Crystal, Case, Method, Remark, Quadrupole coupling C_Q of ¹⁷O [MHz]
non-crystalline In-Ga oxide of metal composition In:Ga = 1:5, "O atom (bonded to 2 In and 2 Ga; 3.58 Å from the defect) at interstitial H (charge +1; as a hydroxyl; nearest metals Ga at 2.3 Å, In at 2.4 Å, Ga at 2.5 Å, In at 2.7 Å and Ga at 2.8 Å)", LAK on r²SCAN geometries, such values missed their lab check; a learned potential made the glass, -2.49
non-crystalline Ga-Zn oxide of metal composition Ga:Zn = 1:1, "O atom (bonded to 2 Ga and 1 Zn; 3.08 Å from the defect) at an O vacancy (charge 0; the missing O was bonded to 2 Ga and 1 Zn; nearest metals Ga at 1.5 Å, Ga at 1.7 Å, Zn at 2.5 Å, Ga at 3.5 Å and Ga at 3.8 Å)", LAK on r²SCAN geometries, such values missed their lab check; a learned potential made the glass, 4.41